intermetallic HfZr2 (P6/mmm), neutral interstitial Hf (Hf_i), 36-atom cell by r2SCAN+SOC => D(E) averaged from about 0.4 eV below to about 0.4 eV above EF 0.857 states/eV per atom